{"compound": "Hg2CdZnS4", "space_group": "I-42m, #121", "system": "n-type conduction", "method": "r2SCAN with spin–orbit coupling", "remark": "The undoped crystal's own electrons and holes change the coefficient by 10 μV/K or more up to 10¹⁸ per cm³ at 900 K, and the second set's often at heavier doping and lower temperature too. Those values hang on the gap, and on giving electrons and holes the same relaxation time. r2SCAN usually makes a gap too narrow. HSE06 gives these bands a gap of 1.38 eV", "highest power factor over relaxation time (300 K) [×10¹⁰ W/(m K² s)]": 1.2, "highest power factor over relaxation time (600 K) [×10¹⁰ W/(m K² s)]": 3.3, "highest power factor over relaxation time (900 K) [×10¹⁰ W/(m K² s)]": 6.1}